First-principles data

indium arsenide (F4̄3m), under (111)[1̄1̄2] shear, all other stress components relaxed by r²SCAN -> shear modulus (at small strain) 22.7 GPa
gallium antimonide (F4̄3m), under (110)[11̄0] shear, all other stress components relaxed by r²SCAN -> shear modulus (at small strain) 24.4 GPa
AuSn (P63/mmc), NiAs-type structure, in shear on (10-10) along [-12-10], other stresses relaxed by r²SCAN -> shear modulus (at small strain) 16.2 GPa
C (P63/mmc), graphitic structure, in shear on (10-10) along [-12-10], other stresses relaxed by r2SCAN+rVV10 -> shear modulus (at small strain) 459 GPa
zirconia (P2₁/c), baddeleyite type, a < b < c, β = 99°, shear plane (110), shear direction [001̄], all other σ_ij = 0 by r²SCAN -> shear modulus (at small strain) 80 GPa
MoSi2 (P6222), C40 structure, in shear on (11-21) along [1-100], other stresses relaxed by r²SCAN (remark: treated as a metal, though r2SCAN gives it a small gap) -> shear modulus (at small strain) 180 GPa